Ag3In4Bi [Pm] by r²SCAN+rVV10 -> average DOS within approximately ±0.4 eV of the Fermi level 0.354 states/eV per atom